Simulation summary

We ran HSE06 ΔSCF on r²SCAN+rVV10 geometries on a surface Hf atom (bonded to 6 O, and to Cl of the adsorbate; 1.6 Å below the adsorbate-free surface's top heavy atom) beside intact adsorbed SiMe3Cl on hydroxylated monoclinic HfO2(-111), with 2.3 terminal OH and 2.3 bridging OH per nm² (coverage 0.76 per nm²) (remark: its lab check passed, but had no case like this; its calibration, in a metal, may not carry over; at best metastable, as a reacted form is lower; less sure for a transition metal in a compound) and found that its Hf 4f7/2 XPS binding energy referred to the vacuum level of the surface before adsorption and calibrated to a single measured peak is 21.63 eV.